Simulation summary

r2SCAN run on TaSi₂ [P6₂22, #180], point defect Nᵢ, N at its preferred site, with 2 Si and 1 Ta in its coordination shell finished: minimum N-Si distance = 1.72 angstrom, minimum N-Ta distance = 2.03 angstrom, separation of the nitrogen atom from the closest ideal N-neighboring silicon lattice site = 1.47 angstrom